compound; symmetry; system; theory; calculated energy band gap [eV]
monoclinic BaPt2GeBi(100) surface; P21/m; 4.8 Å film; HISS; 0.00
Ca4AuZn; P4/mmm; (110) surface, 10.3 Å film; DFT (PBEsol); 0.00